Task: estimate the HSE06 + SOC result for holes in Zr3AlC2 MAX phase in P63/mmc.
Answer: Seebeck coefficient at 300 K (doping 1e+18 per cm³) 4 μV/K, Seebeck coefficient at 300 K (doping 1e+19 per cm³) 4 μV/K, Seebeck coefficient at 300 K (doping 1e+20 per cm³) 4 μV/K and Seebeck coefficient at 300 K (doping 1e+21 per cm³) 6 μV/K

Q: What does r2SCAN+rVV10 give for Rb6OBr3 in No. 167?
A: The field gradient Vzz (Rb) is -6.92 ×10²¹ V/m², the field gradient's asymmetry (Rb) is 0.12, the quadrupole coupling size (Rb) is 22.3 MHz, the highest NQR line (Rb) is 11.2 MHz, the field gradient Vzz (O) is 0.084 ×10²¹ V/m² and the field gradient's asymmetry (O) is 0.00.

Task: estimate the r2SCAN+rVV10 result for the 197Au Mössbauer effect in gold diantimonide in No. 58.
Answer: quadrupole splitting (Au) -0.63 mm/s, field gradient Vzz (Au) -5.88 ×10²¹ V/m² and field gradient's asymmetry (Au) 0.18

Q: What does r2SCAN meta-GGA give for the 193Ir Mössbauer effect in WNiIr2 in No. 139?
A: The quadrupole splitting (Ir) is 0.54 mm/s, the field gradient Vzz (Ir) is 3.51 ×10²¹ V/m² and the field gradient's asymmetry (Ir) is 0.00.

Q: What does r2SCAN meta-GGA give for BaSO4 in Pnma (at 300 K)?
A: The lattice thermal conductivity (a) is 1.2 W/(m K), the lattice thermal conductivity (b) is 1.1 W/(m K) and the lattice thermal conductivity (c) is 0.91 W/(m K).
Measurements on it find a thermal conductivity of 1.33 W/(m K) (barite, polycrystal, 298 K).

Q: What does r2SCAN meta-GGA give for RbNaBiF6 in P-31c?
A: The hole mass (in the ab plane) is 16 m_e.

Task: estimate the HSE06 + SOC result for p-type carriers in antifluorite potassium chloroplatinate.
Answer: highest power factor over relaxation time (300 K) 16 ×10¹⁰ W/(m K² s), highest power factor over relaxation time (600 K) 23 ×10¹⁰ W/(m K² s) and highest power factor over relaxation time (900 K) 27 ×10¹⁰ W/(m K² s)

Q: What does r2SCAN meta-GGA give for V2Fe2Au in No. 127?
A: The field gradient Vzz (Au) is 16.8 ×10²¹ V/m², the field gradient's asymmetry (Au) is 0.00, the quadrupole coupling size (Au) is 222 MHz and the highest NQR line (Au) is 111 MHz.

Q: What does r2SCAN with HSE06 band edges give for a Nb_Hf center in CaBi2HfO6 in No. 146?
A: The emission width at 300 K (hole capture at charge 0) is 0.71 eV.

Q: What does HSE06 hybrid DFT give for an O_P center in PtSi3P2 in No. 1 (Wyckoff position 1a (0.94, 0.56, 0.6))?
A: The transition level above valence band (+1/0) is 0.60 eV, the transition level below conduction band (+1/0) is 0.42 eV, the transition level above valence band (0/-1) is 0.85 eV and the transition level below conduction band (0/-1) is 0.17 eV.

Task: estimate the r2SCAN meta-GGA result for Ba2AuAl4Ge3 in No. 115.
Answer: quadrupole coupling size (Au) 324 MHz and highest NQR line (Au) 162 MHz

Q: What does r2SCAN meta-GGA give for the 197Au Mössbauer effect in Mg7Ag2Au2 in No. 44?
A: The quadrupole splitting (Au) is 0.63 mm/s, the field gradient Vzz (Au) is 5.34 ×10²¹ V/m² and the field gradient's asymmetry (Au) is 0.83.